Calculated properties

BaBeGe2S6 (P1), pair: Be Ge | a learned potential, in random cells that it relaxed and DFT didn't | E_ord (MLIP energies, cells relaxed with the MLIP and not DFT): 58 meV per atom
Pb3WO6 (lead tungsten oxide) (P2_1/c) | r²SCAN | magnetic moment per atom: 0.00 Bohr magnetons per atom
Mg2Al2Se5 (magnesium aluminum selenide) (P-3m1) | r2SCAN+rVV10 | magnetic moment per atom: 0.00 Bohr magnetons per atom
Pr3BiTe3 (praseodymium bismuth telluride) (R3c) | GGA-PBE | volume per atom: 32.1 Å3/atom
SrEuAs2 (strontium europium arsenide) (P-62m) | r2SCAN+rVV10 | modulus of rigidity: 26 GPa | Young's modulus of elasticity: 66 GPa
K3CuC4 (P63/mmc) | r²SCAN | calculated bandgap energy: 2.97 eV
PTe3 (P321), no spin | r2SCAN+rVV10 | volume per atom: 40.9 Å3/atom
lead metagermanate (R-3) | r²SCAN | electronic part of the relative permittivity at the r²SCAN level: 3.74
TaReB2 (tantalum rhenium boride) (Amm2) | r²SCAN | formation energy: -0.51 eV per atom
Ag2Fe3O2F7 (Ima2) | r2SCAN+U | density ρ: 5.09 g/cc | energy relative to the most stable decomposition products: 36 meV per atom
Fe3VO6 (iron vanadium oxide) (Pc) | r2SCAN+U | largest site-resolved magnetic moment: 3.89 μ_B | Js: 0.00 T | energy by which FM order is favored over the best competing order: -205 meV per magnetic atom
Mn2PdF6 (manganese palladium fluoride) (P-31m) | r²SCAN | magnetic moment per atom: 0.89 Bohr magnetons per atom